Simulation summary

According to HSE06 on r2SCAN geometries, a Ga atom (bonded to 4 O; 3.48 Å from the defect) at an O vacancy (charge 0; the missing O was bonded to 3 Ga; nearest metals Ga at 1.6 Å, Ga at 1.7 Å, Ga at 1.8 Å, Ga at 3.2 Å and Ga at 3.4 Å) in amorphous-phase Ga2O3 (remark: such values missed their lab check; a learned potential made the glass) has a ⁷¹Ga QCC (C_Q) of -14.4 MHz.
According to r2SCAN+rVV10, the reaction Ga(CH3)3(g) → Ga(CH3)2* + CH3* (dissociative adsorption; Ga(CH3)2 goes to the N atom and CH3 to the Ga atom) at two bonded surface atoms (bare Ga and bare N) on clean (10-10)-oriented GaN with a lone scandium atom in the closest of the like top-layer sites not bonded to the reaction site (cell cross-section 1.32 nm² parallel to the surface) has a R(Ga-N) in the transition-state geometry, new bond of 2.01 Å, a R(C-Ga) in the transition-state geometry, new bond of 2.68 Å, a d(Ga–C) at the TS (bond cleaved) of 2.20 Å and a minimum possible magnitude of the imaginary frequency at the saddle point of 80 cm^-1.
According to r2SCAN on HSE06 geometries, a Li-for-Al substitution next to a Sc-for-Al substitution in wurtzite AlN (charge 0, spin 1, about Cs symmetry, nucleus: N with 2 Al at 1.83 Å, 1 Li at 1.96 Å and 1 Sc at 2.02 Å, 3.17 Å from the atom with the most spin) (remark: in a test radical the isotropic part was over 25% off the all-electron value) has an a_iso(¹⁴N) of 8.52 MHz and a dipolar hyperfine coupling T of ¹⁴N (A∥ = A_iso + 2T) of 4.79 MHz.
According to r2SCAN+rVV10, the etch step (*Ge)2GeI2 → the surface without it + GeI2(g) (GeI2 leaving; once the site has reacted with 1 HI) on Ge(111), with one H on each top Ge atom (1.25 nm² cell) (remark: the saddle may be that of another motion) has a Ge-Ge distance at the transition state (a bond that the reaction breaks, shorter of two) of 3.31 Å, a Ge-Ge distance at the transition state (a bond that the reaction breaks, longer of two) of 4.16 Å and a lower bound on the imaginary frequency of the first-order saddle point of 10 cm^-1.
At the RPBE//r2SCAN+rVV10 level, the reaction Si2H6(g) → Si2H5* + H* (dissociative adsorption; Si2H5 goes to the P atom and H to the Ge atom) at the two atoms of one dimer (bare Ge and bare P) on clean Ge(001)-(2×1) surface (cell cross-section 2.56 nm² parallel to the surface) (remark: not checked against measurements) shows an E_ads before reaction (negative = bound) of 0.11 eV and a reaction energy from separated reactants to product of -0.61 eV.
At the r2SCAN+rVV10 level, the reaction Si-Si + H2S → Si-SH + H-Si of one molecule with one Si-Si bond in hydrogenated amorphous silicon, with 10% H (modelled as H12Si108) (at one 2.29 Å bond picked as typical, with the attacked Si bonded to 1 H and 3 Si, and the leaving Si to 4 Si at angles of 103°, 113° and 123° to the bond, at the transition state) (remark: a learned potential made the glass; the attacked bond doesn't fully break) shows an imaginary frequency ν‡ with the rest of the glass network frozen of 871 cm^-1, a distance of the leaving Si from the Si under attack of 2.31 Å, a r(Si_attacked–S_molecule) of 2.52 Å, a S(molecule)–H(transferred) distance of 1.88 Å and a leaving Si–transferred H separation of 1.81 Å.
At the DFT-r2SCAN level, a freestanding 0.89-nm-thick (0001)-oriented thin film of Re (space group P6_3/mmc, No. 194) (decomposed using atomic-sphere projections, conduction along [11-20] at 300 K, film of 4 atomic planes) shows a fraction of the ballistic conductance carried by layer 1 from the top of 31.3 % and a fraction of the ballistic conductance carried by layer 2 from the top of 18.7 %.
At the r2SCAN+rVV10 level, MoS2 (space group P6_3/mmc, No. 194) (2H, relaxed (pure) shear in the (10-10)[-12-10] system) shows a gap between the layers (at 0% shear strain) of 3.103 Å, a gap between the layers (at 1.4% shear strain) of 3.102 Å, a gap between the layers (at 3.5% shear strain) of 3.102 Å, a gap between the layers (at 7% shear strain) of 3.099 Å, a gap between the layers (at 10.5% shear strain) of 3.096 Å and a gap between the layers (at 14% shear strain) of 3.090 Å.